Calculated properties

compound & system & method & remark & result \\
\hline
a-InGaZnO$_4$ (low density, 5.24 g/cc) & O atom (of a hydroxyl; neighbours Zn at 2.05 Å (which has 5 O), In at 2.15 Å (6 O); H at 0.971 Å; 0.97 Å from the defect) at interstitial H (charge -1; as a hydroxyl; nearest metals Zn at 2.7 Å, In at 2.7 Å, Ga at 3.0 Å, Ga at 3.1 Å and In at 3.2 Å) & HSE06 on r2SCAN geometries & such values missed their lab check; a learned potential made the glass; metals trap two of the electrons, and in HSE06 such forms are almost never as stable as charge +1; includes a lasting rearrangement of the glass & ¹⁷O quadrupolar coupling constant C_Q -6.35 MHz; EFG asymmetry parameter η 0.39 \\
amorphous multicomponent oxide with In, Ga and Zn cations in a mole ratio of 1:3:2 & O atom (bonded to 1 In and 3 Zn at 2.01 to 2.12 Å), pristine, quenched model 4 & r²SCAN & such values missed their lab check; a learned potential made the glass & ¹⁷O quadrupolar coupling constant C_Q -3.15 MHz; EFG asymmetry parameter η 0.38 \\
am-In$_2$O$_3$ & O atom (bonded to 4 In; 3.58 Å from the defect) at interstitial H (charge -1; as H on metal; nearest metals In at 1.9 Å, In at 2.0 Å, In at 2.9 Å, In at 3.1 Å and In at 3.1 Å) & r²SCAN & such values missed their lab check; a learned potential made the glass; usually not the lowest form at this charge & ¹⁷O quadrupolar coupling constant C_Q 2.75 MHz; EFG asymmetry parameter η 0.47 \\
amorphous multicomponent oxide with In, Ga and Zn cations in a mole ratio of 2:1:1 & O atom (bonded to 3 In and 1 Zn; 3.87 Å from the defect) at an O vacancy (charge 0; the missing O was bonded to 2 In, 1 Ga and 1 Zn; nearest metals Zn at 1.4 Å, In at 2.3 Å, In at 2.4 Å, Ga at 2.4 Å and Zn at 3.5 Å) & LAK on r2SCAN geometries & such values missed their lab check; a learned potential made the glass; it may ionize in a larger cell & ¹⁷O quadrupolar coupling constant C_Q 2.01 MHz \\
indium zinc oxide (amorphous, 1 In per 3 Zn) & O atom (bonded to 1 In and 3 Zn at 2.00 to 2.17 Å), pristine, quenched model 2 & LAK on r2SCAN geometries & such values missed their lab check; a learned potential made the glass & ¹⁷O quadrupolar coupling constant C_Q 2.92 MHz \\
amorphous In-Ga-Zn oxide (In:Ga:Zn = 1:4:1) & O atom (bonded to 2 Ga and 1 Zn; 3.32 Å from the defect) at interstitial H (charge +1; as a hydroxyl; nearest metals Ga at 2.5 Å, Zn at 2.5 Å, In at 3.0 Å, Ga at 3.4 Å and In at 3.4 Å) & HSE06 on r2SCAN geometries & such values missed their lab check; a learned potential made the glass & ¹⁷O quadrupolar coupling constant C_Q 6.67 MHz \\
amorphous Ga-Zn oxide (Ga:Zn = 1:2) & O atom (bonded to 2 Ga and 2 Zn; 3.14 Å from the defect) at an O vacancy (charge 0; the missing O was bonded to 2 Ga and 1 Zn; nearest metals Ga at 1.5 Å, Ga at 1.6 Å, Zn at 2.0 Å, Zn at 2.7 Å and Zn at 3.6 Å) & HSE06 on r2SCAN geometries & such values missed their lab check; a learned potential made the glass; the sign means little, as η is near 1 & ¹⁷O quadrupolar coupling constant C_Q -1.65 MHz \\
amorphous In-Ga-Zn oxide (In:Ga:Zn = 1:2:1) & O atom (bonded to 1 In, 2 Ga and 1 Zn at 1.87 to 2.61 Å), defect-free, quenched sample 4 & r²SCAN & such values missed their lab check; a learned potential made the glass & ¹⁷O quadrupolar coupling constant C_Q 3.79 MHz; EFG asymmetry parameter η 0.39 \\
amorphous multicomponent oxide with In, Ga and Zn cations in a mole ratio of 3:1:2 & O atom (bonded to 1 In, 1 Ga and 2 Zn; 2.79 Å from the defect) at an O vacancy holding two H (charge +2; as one H on metal and a hydroxyl; the missing O was bonded to 1 In, 1 Ga and 2 Zn; nearest metals Zn at 1.7 Å, Ga at 2.0 Å, Zn at 2.1 Å, In at 3.0 Å and Ga at 3.4 Å) & HSE06 on r2SCAN geometries & such values missed their lab check; a learned potential made the glass; includes a lasting rearrangement of the glass & ¹⁷O quadrupolar coupling constant C_Q -2.74 MHz \\
amorphous multicomponent oxide with In, Ga and Zn cations in a mole ratio of 2:2:1 & O atom (bonded to 3 In and 1 Zn; 3.65 Å from the defect) at interstitial H (charge -1; as a hydroxyl; nearest metals Ga at 2.7 Å, Zn at 2.7 Å, In at 2.9 Å, In at 2.9 Å and In at 3.1 Å) & LAK on r2SCAN geometries & such values missed their lab check; a learned potential made the glass; metals trap two of the electrons, and in HSE06 such forms are almost never as stable as charge +1 & ¹⁷O quadrupolar coupling constant C_Q 1.31 MHz \\
amorphous multicomponent oxide with In, Ga and Zn cations in a mole ratio of 2:3:1 & O atom (neighbours Ga at 1.81 Å (which has 4 O), Ga at 1.87 Å (3 O), In at 2.24 Å (5 O); 2.45 Å from the defect) at an O vacancy holding one H (charge +1; as H on metal; the missing O was bonded to 2 In and 1 Ga; nearest metals Ga at 1.7 Å, In at 2.1 Å, In at 3.3 Å, In at 3.5 Å and Ga at 3.6 Å) & LAK on r2SCAN geometries & such values missed their lab check; a learned potential made the glass & ¹⁷O quadrupolar coupling constant C_Q 5.29 MHz; EFG asymmetry parameter η 0.33 \\
amorphous Ga-Zn oxide (Ga:Zn = 1:1) & O atom (bonded to 2 Ga and 2 Zn; 3.12 Å from the defect) at an O vacancy holding one H (charge -1; as H on metal; the missing O was bonded to 2 Ga and 2 Zn; nearest metals Ga at 1.3 Å, Zn at 1.8 Å, Zn at 2.1 Å, Zn at 3.2 Å and Zn at 3.4 Å) & r²SCAN & such values missed their lab check; a learned potential made the glass; metals trap two of the electrons, and in HSE06 such forms are almost never as stable as charge +1 & ¹⁷O quadrupolar coupling constant C_Q -1.95 MHz; EFG asymmetry parameter η 0.65 \\
gallium zinc oxide (amorphous, 1 Ga per 5 Zn) & O atom (bonded to 2 Ga and 2 Zn; 3.09 Å from the defect) at an O vacancy holding one H (charge +1; as H on metal; the missing O was bonded to 4 Zn; nearest metals Zn at 1.8 Å, Zn at 1.9 Å, Zn at 1.9 Å, Zn at 2.7 Å and Ga at 3.8 Å) & LAK on r2SCAN geometries & such values missed their lab check; a learned potential made the glass & ¹⁷O quadrupolar coupling constant C_Q 2.31 MHz \\
amorphous multicomponent oxide with In, Ga and Zn cations in a mole ratio of 1:3:6 & O atom (bonded to 4 Zn at 1.91 to 2.21 Å), pristine, quenched model 1 & HSE06 on r2SCAN geometries & such values missed their lab check; a learned potential made the glass & ¹⁷O quadrupolar coupling constant C_Q 3.27 MHz \\
indium gallium oxide (amorphous, 3 In per 1 Ga) & O atom (bonded to 1 In and 2 Ga at 1.87 to 2.35 Å), pristine, quenched model 1 & r2SCAN with semicore states & such values missed their lab check; a learned potential made the glass & ¹⁷O quadrupolar coupling constant C_Q 4.59 MHz \\
amorphous multicomponent oxide with In, Ga and Zn cations in a mole ratio of 3:1:1 & O atom (bonded to 3 In and 1 Zn; 2.81 Å from the defect) at an O vacancy (charge +2; the missing O was bonded to 4 In; nearest metals In at 2.3 Å, In at 2.4 Å, In at 2.5 Å, In at 2.6 Å and In at 3.6 Å) & HSE06 on r2SCAN geometries & such values missed their lab check; a learned potential made the glass & ¹⁷O quadrupolar coupling constant C_Q 4.75 MHz \\